First-principles data

## 4Hb-S2Ta, Al_Ta (site 1 of 2), 1 in 12
HSE06+D3(BJ) results
N(E) within ~0.4 eV of E_F: 0.385 states/eV per atom

## tetragonal HfIn4Pd5 in P4/mmm, neutral V_Pd (site 2 of 3), 40-atom cell
r2SCAN results
N(E) within ~0.4 eV of E_F: 0.343 states/eV per atom

## orthorhombic Au13Cu3 in Amm2, neutral V_Au (site 5 of 7), 32-atom cell
PBEsol results
N(E) within ~0.4 eV of E_F: 0.288 states/eV per atom

## trigonal Al3Hf3PdRh2 in P31m, neutral Rh_Al, 27-atom cell
HSE06 results
N(E) within ~0.4 eV of E_F: 0.446 states/eV per atom

## L12 Ir3V, Cd_V, 1 in 8
HSE06 results
N(E) within ~0.4 eV of E_F: 0.396 states/eV per atom

## Mg7YZn5 in Cm, neutral Zn vacancy (12-fold site), 26-atom cell
r²SCAN-L results
N(E) within ~0.4 eV of E_F: 0.407 states/eV per atom

## monoclinic AsN3Pt2 in P21
r2SCAN results
N(E) within ~0.4 eV of E_F: 0.143 states/eV per atom

## monoclinic BiMg5Rh6 in C2/m, neutral Mg_Rh (8-fold site), 36-atom cell
r2SCAN results
N(E) within ~0.4 eV of E_F: 0.273 states/eV per atom

## trigonal CMoNTa in P3m1, B_C (site 2 of 2), 25% B
r2SCAN results
N(E) within ~0.4 eV of E_F: 0.417 states/eV per atom

## tetragonal Al5Ni2Zr in I4/mmm
MS0 results
N(E) within ~0.4 eV of E_F: 0.306 states/eV per atom

## C49 Si2Ti in Cmcm, Mo_Ti, 10% Mo
r2SCAN results
N(E) within ~0.4 eV of E_F: 0.324 states/eV per atom

## monoclinic Ir2Sc4Zn in C2/m
LDA results
N(E) within ~0.4 eV of E_F: 0.716 states/eV per atom

## tetragonal Ge2HfTaV2 in P4mm, Ti_Hf, 1 in 4
LDA results
N(E) within ~0.4 eV of E_F: 0.518 states/eV per atom

## Ti5Si3 in P63/mcm, Fe substituting for Si, 1 in 12
LDA results
N(E) within ~0.4 eV of E_F: 0.822 states/eV per atom

## orthorhombic Mo3Nb2W in Cmmm
PBEsol results
N(E) within ~0.4 eV of E_F: 0.543 states/eV per atom
G_VRH: 107.1 GPa
Young's modulus (Voigt–Reuss–Hill average): 281.8 GPa
ν_H: 0.315
speed of sound (longitudinal, polycrystalline): 5.912 km s⁻¹
transverse acoustic velocity v_T in polycrystalline form: 3.071 km s⁻¹

## cubic Mn4NbZr in F-43m, neutral V_Nb, 24-atom cell
rMS-RPBEl results
remark: doubtful
N(E) within ~0.4 eV of E_F: 1.113 states/eV per atom
spin polarisation near the Fermi level: -7.59 %
total spin moment per cell: 21.21 μB
highest spin magnetic moment among all atomic sites: 2.216 μB